Computed values

Formula; Space group; System; Theory; Remark; Result
BaSrPdAg; F-43m, cubic; neutral missing Sr atom (v_{Sr}), 32-atom supercell, elemental reference states; GGA-PBEsol; -; formation energy 1.67 eV
Sc3ZrO6; P21/m, monoclinic; -; rev-vdW-DF2; -; calculated band gap 0.00 eV
ordered CdSe0.5Te0.5; P-4m2, tetragonal; neutral Cd self-interstitial (Cd_{i}), 32-atom supercell, elemental reference states; GGA-PBEsol; -; formation energy 2.01 eV
KNa2YCl6; R-3, rhombohedral; -; PET-MAD-S 1.6+D3(BJ) (machine-learned potential); -; "elastic constant C44 10.41 GPa; highest zone-centre vibration of the computed cell 275.3 cm⁻¹; energy of mixing from K3YCl6 and Na3YCl6 in the R-3 structure 14.86 meV/atom; Poisson's ratio (Hill average) 0.341; longitudinal speed of sound in a polycrystal 3.696 km/s; transverse speed of sound in a polycrystal 1.818 km/s"
Zr6PdSe2; P-62m; -; PET-MAD-S 1.6 (machine-learned potential); -; formation energy -0.80 eV per atom
Nb4CoRh3; Fmm2, orthorhombic; -; r2SCAN+rVV10; doubtful: the cell and its end members may not have kept one structure; energy of mixing from NbRh and NbCo in the Pmma structure 26.25 meV/atom
(100)-oriented ordered Ga0.4Al0.6As0.6Sb0.4 surface; Imm2, orthorhombic; 4.1 Å thin film; MS-B86bl; -; electron affinity 3.73 eV
ZrI2; -; neutral missing I atom (v_{I}) (site 2 of 2) in a sheet, supercell size: 36 atoms; GGA-PBEsol; -; ionization energy 3.83 eV
Ca3V2O8; C2/m, monoclinic; substitutional Nb impurity at the vanadium site (Nb_{V}), 1 of 8 replaced; GGA-PBEsol; -; substitution energy -0.13 eV
W2C; P-31m, trigonal; substitutional Cr impurity at the W site (Cr_{W}), 1 of 18 replaced; r²SCAN; -; density of states within about 0.4 eV of the Fermi level 0.557 states/eV per atom
(100)-oriented V5Pd7 surface; C2/m, monoclinic; 4.1 Å thin film; r²SCAN; doubtful: the cells may be in different spin or electronic states, so their differences needn't come from the stated change; density of states within about 0.2 eV of the Fermi level 0.800 states/eV per atom
In8Bi3P5; C2, monoclinic; -; PET-OMat-S (machine-learned potential); doubtful: the cell and its end members may not have kept one structure; energy of mixing from InBi and InP in the P42/mnm structure 69.12 meV/atom
Nb4Mo3Cr; P4/mmm; -; HSE; -; density of states within about 0.2 eV of the Fermi level 0.572 states/eV per atom
(010)-oriented GdFeC2 surface; Amm2, orthorhombic; 13.5 Å thin film; r²SCAN; -; surface energy 2.16 J/m²
Al2B4N5P; R3, rhombohedral; freestanding sheet, 2L; PBEsol+D3; doubtful; electron affinity 4.26 eV
Ti2Co2Al; P4/mbm; (100) surface, 6.8 Å film; GGA-PBEsol; -; work function 3.94 eV